With DD-PBE0 on HSE06 geometries, we obtain for a N atom occupying an O lattice site in monoclinic O₂Zr (space group P2₁/c, monoclinic) (charge +2, spin 1/2, on the O site with 3 Zr at a mean 2.09 Å, about C1 symmetry, nucleus: Zr with 7 O at 2.03 to 2.29 Å, 3.12 Å from the atom with the most spin) a quadrupole coupling eQVzz/h of ⁹¹Zr of -34.0 MHz and a net spin on the atom (in its Voronoi cell) of 0.011 electrons.